First-principles data

HISS run on NaAuZn₂Sn in I4mm, tetragonal finished: theoretical band gap = 0.0 eV
vdW-DF-cx run on Cd₇Se₃Te₄ in R3m, rhombohedral, lattice fixed to that of Hg₇Se₃Te₄ finished: theoretical smallest direct gap = 0.181 eV